DFT results

At the HSE06 level, CuPO₃F (space group P1̄) shows a largest sphere-integrated Cu moment magnitude of 0.80 μ_B.
According to r2SCAN, Y₅CaS₆ (space group C2/m) has a T_lum (film thickness 10 nm) of 83 %, a hyperbolic bandwidth of 0.00 eV and an avg. Im ε_inter for λ from 800 to 2500 nm of 12.
According to r2SCAN+rVV10, PtNb₂Se₄S₂ (space group C2/m) (remark: metallic, and in good metals electrons carry most of the heat) has a B/G ratio of 1.76, a speed of longitudinal sound waves of 3.34 km s⁻¹, a shear-wave speed cs of 1.90 km s⁻¹, a vm of 2.11 km s⁻¹, a Debye temperature (ΘD) of 226 K and a minimum phonon thermal conductivity of 0.51 W m⁻¹ K⁻¹.
According to r2SCAN, Pa₄CeO₁₀ (space group I4/mmm) has a magnetic moment per atom of 0.00 μ_B/atom.